When the (11-20) surface of Sr2H3I (space group P-3m1) (10.6 Å film) is calculated with DFT-LDA, the ionisation energy is 3.80 eV. We ran GGA-PBE on the (11-20) face of rhombohedral Sc3InN4 (space group R-3m) (film 6.4 angstroms in thickness) and found that its ionisation energy is 3.67 eV. When the (11-20) face of hexagonal LiBC (lithium borocarbide) (space group P63/mmc) (film 6.9 angstroms in thickness) is calculated with DFT-LDA, the ionisation energy is 4.74 eV. We ran GGA-PBEsol on the (010) surface of InGaAl2N4 (space group Cm) (6.4 Å film) and found that its ionisation energy is 5.67 eV. We ran r²SCAN on the (11-20) face of CuPt-ordered InGaP2 (film 6.0 angstroms in thickness) and found that its ionisation energy is 5.53 eV. When a sheet of In6TeS5 is calculated with GGA-PBE (remark: doubtful), the ionisation energy is 6.29 eV. When the (001) face of monoclinic BiGaO3 (space group C2/m) (film 6.9 angstroms in thickness) is calculated with GGA-PBE, the ionisation energy is 5.32 eV. When a neutral S vacancy (site 3 of 6) in a sheet of Bi3SbS6 (30-atom cell) is calculated with AM05, the ionisation energy is 5.13 eV. When the (11-20) face of rhombohedral Hg5SSe4 (space group R3m) (film 6.5 angstroms in thickness) is calculated with WC, the ionisation energy is 5.29 eV. When a sheet of Bi2Te2Se (space group R-3m) (2 layers) is calculated with PBE+D3(BJ), the ionisation energy is 5.05 eV. We ran r²SCAN on the (001) face of rocksalt magnesium oxide (film 6.3 angstroms in thickness) and found that its ionisation energy is 5.45 eV. Measurements on MgO (Fm-3m) find an ionisation energy of 6.7 eV (MIES). When an atomically thin sheet of PbSeO3 (lead selenite) is calculated with HSEsol, the ionisation energy is 6.74 eV. When the (11-20) surface of Li2TaNbO6 (space group R-3) (7.7 Å film) is calculated with PBE0@PBE, the ionisation energy is 8.49 eV. When an atomically thin sheet of Hf2TiS6 is calculated with GGA-PBEsol, the ionisation energy is 6.12 eV. We ran r²SCAN on the (110) surface of InN (space group F-43m) (14.1 Å film) and found that its ionisation energy is 5.30 eV. When the (010) face of orthorhombic Ta2O5 (tantalum pentoxide) (space group Cmmm) (film 19.7 angstroms in thickness) is calculated with GGA-PBE, the ionisation energy is 5.60 eV.